We ran r2SCAN+rVV10 on a free-standing (110)-oriented film of polar orthorhombic HfO<sub>2</sub> (Pmn21, 5 cation layers thick) (indexing cell 3.4 × 5.1 × 3.8 Å, biaxial strain: +3%, adsorbates: none) (remark: not checked against measurements) and found that its surface energy (mean of both faces, relative to the equally strained crystal) is 1.76 J/m², its energy relative to the bulk monoclinic (P21/c) phase without strain is 719.1 meV per cation, its energy of the equally strained crystal that it was cut from relative to the bulk monoclinic (P21/c) phase without strain is 176.5 meV per cation and its magnitude of the difference between its faces' vacuum levels is 0.01 eV.
When an m-ZrO<sub>2</sub> (110) slab in vacuum (P21/c, 8 cation layers) (O → 2 F substitution, 1 per 39 Å² on each side) is calculated with one-shot HSE06 on r2SCAN+rVV10 orbitals and geometries (remark: not checked against measurements), the surface energy (mean of both faces, relative to the crystal and free HF and H2O at 0 K) is 0.26 J/m², the energy relative to the bulk monoclinic (P21/c) phase and free HF and H2O at 0 K is 77.9 meV per cation, the energy change from the bare film (per O replaced by 2 F, taking up HF and giving off H2O, negative if favorable) is -2.679 eV and the change in ionisation energy from the bare film (from the bulk band edge, mean of both faces) is 2.24 eV.
We ran LDA on r2SCAN+rVV10 geometries on a free-standing (10-10) film of 3 cation layers cut from hexagonal (P-3m1) La2O3 (Miller indices referred to a 3.9 × 3.9 × 6.1 Å cell, clean surface) (remark: not checked against measurements) and found that its surface energy (mean of both faces) is 1.61 J/m², its energy relative to the bulk hexagonal (P-3m1) phase is 797.8 meV per cation and its magnitude of the difference between its faces' vacuum levels is 0.01 eV.
We ran r2SCAN+rVV10 on a free-standing Hf<sub>0.5</sub>Zr<sub>0.5</sub>O<sub>2</sub> slab (parent phase: non-polar orthorhombic Pbcn, orientation: (110), cation layers: 4) (indexed with a = 5.0 Å, b = 5.7 Å, c = 5.2 Å, alternating Hf/Zr layers, no adsorbates) (remark: not checked against measurements) and found that its surface energy (mean of both faces) is 1.75 J/m², its energy relative to the bulk monoclinic (P21/c) phase is 667.7 meV per cation, its energy of the crystal that it was cut from relative to the bulk monoclinic (P21/c) phase is 131.8 meV per cation and its magnitude of the difference between its faces' vacuum levels is 0.00 eV.
When the 10-cation-layer free-standing (11-20) slab of hexagonal wurtzite AlN (P63mc) (each surface carrying 1 added HF per 27 Å²) is calculated with LDA on r2SCAN+rVV10 geometries (remark: not checked against measurements), the surface energy (mean of both faces, relative to the crystal and free HF at 0 K) is 0.64 J/m², the energy relative to the bulk wurtzite (P63mc) phase and free HF at 0 K is 106.7 meV per cation and the energy change from the bare film (per HF taken up, negative if favorable) is -3.233 eV.
We ran RPBE on rescaled PBEsol geometries on the (335) NiSi<sub>2</sub> surface (unreconstructed fluorite lattice, miscut from (111), terraces capped by a whole Si-Ni-Si triple layer, third most favourable edge in PBEsol with chemical potentials halfway between their limits, 4-coordinate Ni as the most undercoordinated atom, 1 Si atom missing per repeat compared with the bulk and terraces) (remark: not checked against measurements) and found that its surface energy (chemical potentials midway between the pure elements' limits) is 1.10 J/m².
When the (375) surface of TiN (Fm-3m) (unreconstructed, vicinal to N-ended (111), lowest-energy edge termination in PBEsol at midway chemical potentials, whose least coordinated atom is N with 3 neighbours, with 1 fewer N atom per period than the crystal and its terraces would have) is calculated with r2SCAN+rVV10 on rescaled PBEsol geometries (remark: not checked against measurements), the surface energy (chemical potentials midway between the pure elements' limits) is 2.97 J/m².
When the (10-10) Pd<sub>2</sub>Si surface (P-62m) (outer planes as cut: Pd/Pd2Si/Pd/Si at depths of 0.0/1.5/3.0/3.4 Å) is calculated with r2SCAN+rVV10//rev-vdW-DF2 (remark: not checked against measurements), the surface energy (at mid-range chemical potentials) is 2.09 J/m².
We ran LDA on r2SCAN+rVV10 geometries on a suspended 6-cation-layer-thick TiO<sub>2</sub> membrane cut parallel to the (001) plane of anatase (I41/amd) (2×2 lateral supercell (A = 57 Å²), top and bottom surfaces each carrying 3 NH<sub>3</sub>) (remark: not checked against measurements) and found that its surface energy (mean of both faces, relative to the crystal and free NH3 at 0 K) is 0.30 J/m² and its energy change from the bare film (per NH3 taken up, negative if favorable) is -1.217 eV.
We ran rev-vdW-DF2 on the (02-21) Al<sub>3</sub>Ni<sub>2</sub> surface (P-3m1) (outer planes as cut: Al2/Al/Ni/Ni at depths of 0.0/0.1/0.8/0.9 Å, axes: 4.0 × 4.0 × 4.9 Å) (remark: not checked against measurements) and found that its surface energy (at mid-range chemical potentials) is 1.90 J/m², its surface energy (Al-poor limit) is 2.02 J/m² and its surface energy (Al-rich limit) is 1.78 J/m².
We ran r2SCAN+rVV10 on rescaled PBEsol geometries on the (9 9 -2) surface of W (Im-3m) (off-cut from (110), not reconstructed) (remark: not checked against measurements) and found that its surface energy is 4.10 J/m².
When the (001) RhSi surface (Pnma) (outer planes as cut: Rh/Rh/Si/Si at depths of 0.0/0.6/1.5/2.3 Å, axes: 5.6 × 3.1 × 6.4 Å) is calculated with r2SCAN+rVV10//rev-vdW-DF2 (remark: not checked against measurements), the surface energy (at mid-range chemical potentials) is 3.19 J/m².
When the (112) MoSi<sub>2</sub> surface (I4/mmm) (outer planes as cut: Si/Si/Mo/Si at depths of 0.0/0.7/1.3/2.0 Å, axes: 3.2 × 3.2 × 7.9 Å) is calculated with RPBE//rev-vdW-DF2 (remark: not checked against measurements), the surface energy (at mid-range chemical potentials) is 1.89 J/m².
When the (101) surface of Rh2Si (Pnma) (outer planes as cut: Si/Si/Rh/Rh at depths of 0.0/1.0/1.3/1.5 Å, axes: 5.5 × 3.9 × 7.4 Å) is calculated with r2SCAN+rVV10//rev-vdW-DF2 (remark: not checked against measurements), the surface energy (at mid-range chemical potentials) is 2.58 J/m².
When the (112) surface of Al3Sc (L12 structure, unreconstructed, vicinal to (111), lowest-energy edge termination in PBEsol at midway chemical potentials, whose least coordinated atom is Sc with 7 neighbours, with 0.33 more Sc atoms per period than the crystal and its terraces would have) is calculated with RPBE on rescaled PBEsol geometries (remark: not checked against measurements), the surface energy (chemical potentials midway between the pure elements' limits) is 1.24 J/m².
We ran RPBE//rev-vdW-DF2 on the (310) AlCu surface (C2/m) (outer planes as cut: Al/Cu/Cu/Al2 at depths of 0.0/0.2/0.5/0.9 Å, axes: 12.1 × 4.1 × 6.9 Å) (remark: not checked against measurements) and found that its surface energy (at mid-range chemical potentials) is 1.28 J/m².